crystal & system & theory & remark & infrared intensity (per cell, field normal to the surface) [km/mol] \\
\hline
amorphous SiO2 slab bearing 4.1 OH per square nanometer of surface & band of the symmetric Si-O stretch of O bonded to two Si (mixed with the motion of the slab's own bonds; rock of CH2 bonded to C and Si; one mode per cell) at the reacting site before the step O-H* + O-Si(nPr)Cl2* → (O)2Si(nPr)Cl* + HCl (earlier: Si(nPr)Cl3 binds at O-H and loses Cl as HCl), 1.5 nm² cell & r²SCAN+rVV10 & not checked against measurements; one small patch, and a learned potential made the glass; less sure, as it couples to atoms that were held & 25 \\
H/Si(110) (H-capped everywhere but the reacting site) & band of the antisymmetric deformation of SiH3 bonded to Si (2 modes per cell) at the reacting site after the step Si2H6(g) → Si2H5* + H* (at two bonded surface atoms (bare Si and bare Ge)), 1.3 nm² cell & GGA-PBEsol & not checked against measurements; the product may have lower forms & 41 \\